Simulation summary

formula & space group & method & result \\
\hline
C12H14N4S2 & P-1 & r2SCAN+rVV10 & electron density of states mass 6.7 m_e; effective density of conduction states at 300 K 4.3e+20 per cm³; distance to the next conduction band 0.17 eV; hole mass 2.2 m_e; hole density of states mass 4.6 m_e; effective density of valence states at 300 K 2.5e+20 per cm³ \\
CmSbO$_{4}$ & P2$_{1}$/c & r2SCAN & electron density of states mass 0.44 m_e; effective density of conduction states at 300 K 7.3e+18 per cm³; distance to the next conduction band of its spin 1.77 eV; hole mass 19 m_e; hole density of states mass 17 m_e; effective density of valence states at 300 K 1.8e+21 per cm³ \\